crystal & symmetry & theory & result \\
\hline
Fe$_{3}$B$_{2}$ & P4/mbm & r2SCAN, harmonic & lowest optical phonon frequency ω$_{opt}$(Γ) in r2SCAN (< 0 if imaginary) 171 cm⁻¹; r2SCAN frequency of the highest-lying Γ phonon before the LO-TO correction 739 cm⁻¹; r2SCAN frequency of the softest cell-doubling mode (imaginary shown as negative) 131 cm⁻¹; most negative vibrational frequency with the r2SCAN meta-GGA (0 if all frequencies are real) 0 cm⁻¹; maximum phonon frequency (r2SCAN) 739 cm⁻¹; first moment of the normalized r2SCAN phonon density of states 364 cm⁻¹ \\
Mn$_{5}$CuGa$_{4}$ & P4/mmm & r2SCAN meta-GGA & bulk modulus 100 GPa \\
FeSbS & P21/c & HSE06 hybrid DFT & theoretical band gap E$_{g}$ 1.4 eV \\
Ga$_{4}$SnSb$_{2}$Se & I$\bar{4}$ & r2SCAN+rVV10 & volume 28 Å³ per atom \\
Li4B2O5 & Pca21 & r2SCAN+rVV10 & volume 11 Å³ per atom \\
MgFeGaO$_{4}$ & P4$_{1}$22 & r2SCAN+U & ρ$_{calc}$ 4.90 g/cm3; energy relative to the most stable decomposition products 9 meV/atom \\
AgMgPO4 & Cmcm & r2SCAN meta-GGA & elastic shear modulus 42 GPa; tensile modulus 113 GPa \\
LiFe$_{6}$Ge$_{4}$ & R$\bar{3}$m & r2SCAN meta-GGA & elastic shear modulus 68 GPa; tensile modulus 172 GPa \\
Mg$_{2}$Rh$_{3}$Si & R$\bar{3}$m & r2SCAN meta-GGA & elastic shear modulus 68 GPa; tensile modulus 178 GPa \\
V$_{3}$GeC$_{2}$ & P6$_{3}$/mmc & r2SCAN meta-GGA & bulk modulus 201 GPa \\
ordered In$_{0.5}$Al$_{0.5}$O(0001) surface & R$\bar{3}$m & r2SCAN+rVV10 & surface energy 0.8 J/m² \\
Ti$_{2}$O(PO$_{4}$)$_{2}$·2H$_{2}$O & P$\bar{1}$ & r2SCAN+rVV10 & net spin moment 0.0 Bohr magnetons per atom \\